Simulation summary

## Mg$_8$AgAu$_2$ (space group No. 12)
DFT-r2SCAN results
CIE 1976 lightness: 93
color coordinate a*: 0.00
b*: 1
metric chroma C*$_{ab}$: 1

## GdRu$_2$SiC (space group No. 63)
DFT-r2SCAN results
CIE 1976 lightness: 75
color coordinate a*: 1
b*: 1
metric chroma C*$_{ab}$: 2

## InZrS$_2$ (space group No. 156)
r2SCAN+rVV10 results
CIE 1976 lightness: 63
color coordinate a*: 0.00
b*: -14
metric chroma C*$_{ab}$: 14

## SrNiIn4 (space group Cmcm)
DFT-r2SCAN results
CIE 1976 lightness: 84
color coordinate a*: 1
b*: 3
metric chroma C*$_{ab}$: 3

## CaRuIrB₂ (space group I4̄m2)
DFT-r2SCAN results
CIE 1976 lightness: 66
color coordinate a*: -3
b*: 6
metric chroma C*$_{ab}$: 7

## Ti4Rh3Pt2 (space group C2/m)
DFT-r2SCAN results
CIE 1976 lightness: 79
color coordinate a*: 0.00
b*: 0.00
metric chroma C*$_{ab}$: 0.00

## MgRuRhGe (space group F-43m)
DFT-r2SCAN results
CIE 1976 lightness: 73
color coordinate a*: -2
b*: 0.00
metric chroma C*$_{ab}$: 2

## MnNi$_2$Zn (space group No. 225)
DFT-r2SCAN results
CIE 1976 lightness: 77
color coordinate a*: -2
b*: 9
metric chroma C*$_{ab}$: 9

## LaPd4Ag2 (space group I4/mmm)
DFT-r2SCAN results
CIE 1976 lightness: 76
color coordinate a*: 1
b*: 1
metric chroma C*$_{ab}$: 1

## Ca$_5$Rh$_2$Au (space group No. 140)
DFT-r2SCAN results
CIE 1976 lightness: 77
color coordinate a*: 2
b*: 1
metric chroma C*$_{ab}$: 2

## Ni2SnP (space group Pnma)
DFT-r2SCAN results
CIE 1976 lightness: 80
color coordinate a*: 2
b*: 6
metric chroma C*$_{ab}$: 6

## CaY (space group No. 166)
DFT-r2SCAN results
CIE 1976 lightness: 82
color coordinate a*: 1
b*: 5
metric chroma C*$_{ab}$: 5

## Y2Pd5Cu2Zn (space group P4/mbm)
DFT-r2SCAN results
CIE 1976 lightness: 82
color coordinate a*: 1
b*: 5
metric chroma C*$_{ab}$: 5

## Hf3AlN (space group Cmcm)
DFT-r2SCAN results
CIE 1976 lightness: 75
color coordinate a*: 0.00
b*: 3
metric chroma C*$_{ab}$: 3

## TiCrRhAl (space group No. 216)
DFT-r2SCAN results
CIE 1976 lightness: 78
color coordinate a*: 0.00
b*: 4
metric chroma C*$_{ab}$: 4

## ThCr2Si2-type BaPd$_2$As$_2$
DFT-r2SCAN results
CIE 1976 lightness: 76
color coordinate a*: 0.00
b*: 9
metric chroma C*$_{ab}$: 9

## YIr2Si2 (space group I4/mmm)
DFT-r2SCAN results
CIE 1976 lightness: 74
color coordinate a*: 4
b*: 4
metric chroma C*$_{ab}$: 6

## Ni$_9$PtGe$_2$ (space group No. 123)
DFT-r2SCAN results
CIE 1976 lightness: 85
color coordinate a*: 0.00
b*: 4
metric chroma C*$_{ab}$: 4

## PtIn$_6$Bi$_2$ (space group No. 189)
r2SCAN+rVV10 results
CIE 1976 lightness: 89
color coordinate a*: -2
b*: 2
metric chroma C*$_{ab}$: 2

## Hf$_6$P$_2$S (space group No. 12)
DFT-r2SCAN results
CIE 1976 lightness: 76
color coordinate a*: 1
b*: 3
metric chroma C*$_{ab}$: 3

## Sc$_3$NiIn$_5$ (space group No. 189)
DFT-r2SCAN results
CIE 1976 lightness: 75
color coordinate a*: 3
b*: -2
metric chroma C*$_{ab}$: 3

## BaRh$_2$IrGa$_4$ (space group No. 166)
DFT-r2SCAN results
CIE 1976 lightness: 75
color coordinate a*: -5
b*: 8
metric chroma C*$_{ab}$: 9

## Ni$_5$Si$_3$ (space group No. 65)
DFT-r2SCAN results
CIE 1976 lightness: 75
color coordinate a*: 0.00
b*: 5
metric chroma C*$_{ab}$: 5

## ScIrSi (space group No. 62)
DFT-r2SCAN results
CIE 1976 lightness: 73
color coordinate a*: 0.00
b*: 1
metric chroma C*$_{ab}$: 1